Relaxed structures from a DFT study of the reaction H2O(g) + H* → OH* + H2(g) (exchange with a surface group; the molecule's H atom bonds to the surface group's H atom, and the rest of the molecule stays on the surface) at a surface In atom on otherwise clean InN(10-10)

They can include metastable forms and reference structures, such as a clean host or a free molecule. Learned potentials proposed many of the starting structures, and made any amorphous part.

A slab (H20In48N48O), relaxed in r2SCAN+rVV10 with the first 48 atoms held:
117
Lattice="14.1508 0 0 0 11.4112 0 0 0 25" pbc="T T F"
H 0 5.147 6
H 3.538 5.147 6
H 7.075 5.147 6
H 10.613 5.147 6
H 0 10.852 6
H 3.538 10.852 6
H 7.075 10.852 6
H 10.613 10.852 6
H 0 2.487 6.701
H 3.538 2.487 6.701
H 7.075 2.487 6.701
H 10.613 2.487 6.701
H 0 8.193 6.701
H 3.538 8.193 6.701
H 7.075 8.193 6.701
H 10.613 8.193 6.701
In 0 0 7.658
In 3.538 0 7.658
In 7.075 0 7.658
In 10.613 0 7.658
N 0 2.165 7.658
N 3.538 2.165 7.658
N 7.075 2.165 7.658
N 10.613 2.165 7.658
In 0 5.706 7.658
In 3.538 5.706 7.658
In 7.075 5.706 7.658
In 10.613 5.706 7.658
N 0 7.87 7.658
N 3.538 7.87 7.658
N 7.075 7.87 7.658
N 10.613 7.87 7.658
In 1.769 2.853 8.68
In 5.307 2.853 8.68
In 8.844 2.853 8.68
In 12.382 2.853 8.68
N 1.769 5.018 8.68
N 5.307 5.018 8.68
N 8.844 5.018 8.68
N 12.382 5.018 8.68
In 1.769 8.558 8.68
In 5.307 8.558 8.68
In 8.844 8.558 8.68
In 12.382 8.558 8.68
N 1.769 10.723 8.68
N 5.307 10.723 8.68
N 8.844 10.723 8.68
N 12.382 10.723 8.68
N 1.785 2.143 10.714
N 5.306 2.127 10.692
N 8.835 2.139 10.705
N 12.38 2.135 10.707
In 1.766 5.649 10.734
In 8.849 5.649 10.733
In 12.378 5.65 10.744
In 5.308 5.666 10.721
N 1.77 7.83 10.703
N 5.304 7.841 10.704
N 8.845 7.829 10.701
N 12.382 7.831 10.703
In 1.767 11.374 10.734
In 5.307 11.364 10.733
In 8.847 11.372 10.733
In 12.381 11.366 10.736
In 0.004 2.843 11.698
In 3.57 2.831 11.735
In 7.054 2.833 11.725
In 10.602 2.842 11.709
In 10.614 8.55 11.696
In -0.001 8.551 11.694
In 3.533 8.562 11.69
In 7.08 8.555 11.687
N 0.002 4.999 11.775
N 3.551 4.992 11.755
N 7.064 4.995 11.752
N 10.607 4.998 11.781
N 0.001 10.706 11.764
N 3.535 10.713 11.765
N 7.078 10.703 11.754
N 10.613 10.704 11.765
N 0.003 2.119 13.786
N 10.613 2.116 13.788
N 3.582 2.155 13.811
N 7.04 2.152 13.766
In 7.135 5.645 13.818
In 3.5 5.655 13.817
N 0.005 7.818 13.78
N 3.543 7.809 13.776
N 7.07 7.804 13.773
N 10.607 7.817 13.781
In 10.588 5.656 13.903
In 14.148 5.663 13.892
In 3.53 11.405 13.875
In 7.081 11.409 13.854
In 10.618 11.373 13.882
In 14.147 11.373 13.88
In 1.782 2.988 14.546
In 12.379 3 14.55
In 1.774 8.711 14.536
In 5.31 8.739 14.495
In 8.836 8.716 14.529
In 12.379 8.698 14.54
In 8.827 2.933 14.603
N 5.31 4.954 14.745
N 1.778 5.017 14.834
N 12.375 5.022 14.83
N 1.771 10.73 14.817
N 5.31 10.746 14.79
N 8.836 10.734 14.809
N 12.383 10.718 14.824
In 5.324 2.771 14.93
N 8.83 4.999 14.864
H 5.305 5.294 15.708
H 5.529 2.4 16.632
O 8.407 2.802 16.876
H 8.388 3.774 16.945
H 7.493 2.506 17.032

A slab (H20In48N48O), relaxed in r2SCAN+rVV10 with the first 48 atoms held:
117
Lattice="14.1508 0 0 0 11.4112 0 0 0 25" pbc="T T F"
H 0 5.147 6
H 3.538 5.147 6
H 7.075 5.147 6
H 10.613 5.147 6
H 0 10.852 6
H 3.538 10.852 6
H 7.075 10.852 6
H 10.613 10.852 6
H 0 2.487 6.701
H 3.538 2.487 6.701
H 7.075 2.487 6.701
H 10.613 2.487 6.701
H 0 8.193 6.701
H 3.538 8.193 6.701
H 7.075 8.193 6.701
H 10.613 8.193 6.701
In 0 0 7.658
In 3.538 0 7.658
In 7.075 0 7.658
In 10.613 0 7.658
N 0 2.165 7.658
N 3.538 2.165 7.658
N 7.075 2.165 7.658
N 10.613 2.165 7.658
In 0 5.706 7.658
In 3.538 5.706 7.658
In 7.075 5.706 7.658
In 10.613 5.706 7.658
N 0 7.87 7.658
N 3.538 7.87 7.658
N 7.075 7.87 7.658
N 10.613 7.87 7.658
In 1.769 2.853 8.68
In 5.307 2.853 8.68
In 8.844 2.853 8.68
In 12.382 2.853 8.68
N 1.769 5.018 8.68
N 5.307 5.018 8.68
N 8.844 5.018 8.68
N 12.382 5.018 8.68
In 1.769 8.558 8.68
In 5.307 8.558 8.68
In 8.844 8.558 8.68
In 12.382 8.558 8.68
N 1.769 10.723 8.68
N 5.307 10.723 8.68
N 8.844 10.723 8.68
N 12.382 10.723 8.68
N 1.787 2.142 10.71
N 5.303 2.127 10.693
N 8.828 2.141 10.709
N 12.383 2.135 10.705
In 1.769 5.649 10.733
In 8.846 5.649 10.736
In 5.304 5.665 10.723
In 12.383 5.651 10.741
N 1.77 7.83 10.702
N 5.307 7.84 10.704
N 8.844 7.83 10.702
N 12.381 7.832 10.702
In 1.77 11.374 10.734
In 5.307 11.364 10.735
In 8.844 11.372 10.734
In 12.381 11.366 10.734
In 0.012 2.843 11.7
In 3.566 2.831 11.745
In 7.043 2.831 11.732
In 10.605 2.844 11.693
In 10.613 8.55 11.695
In -0.001 8.55 11.691
In 3.535 8.56 11.688
In 7.08 8.559 11.689
N 0.004 4.999 11.773
N 3.548 4.993 11.76
N 7.062 4.992 11.754
N 10.612 4.999 11.778
N 0 10.703 11.758
N 3.535 10.709 11.763
N 7.079 10.709 11.764
N 10.613 10.704 11.764
N 10.606 2.118 13.779
N 14.147 2.115 13.776
N 3.59 2.155 13.802
N 7.03 2.156 13.793
In 3.487 5.647 13.826
In 7.11 5.646 13.821
N 0.002 7.822 13.778
N 3.541 7.806 13.773
N 7.074 7.802 13.773
N 10.609 7.818 13.781
In 7.082 -0.001 13.874
In 0.014 5.662 13.884
In 10.614 5.662 13.898
In 3.538 11.409 13.872
In 10.614 11.374 13.879
In 14.142 11.372 13.871
In 8.822 2.983 14.54
In 12.379 3 14.531
In 1.776 8.719 14.524
In 5.308 8.731 14.493
In 8.837 8.711 14.534
In 12.382 8.706 14.539
In 1.786 2.916 14.594
N 1.772 5.002 14.839
N 5.301 4.951 14.75
N 8.836 5.011 14.834
N 12.392 5.019 14.837
N 1.77 10.738 14.806
N 5.31 10.734 14.789
N 8.841 10.729 14.815
N 12.38 10.725 14.827
In 5.308 2.764 14.986
H 5.307 5.293 15.714
H 1.657 4.227 16.526
H 5.365 2.354 16.661
O 1.73 3.287 16.88
H 0.963 3.107 17.434
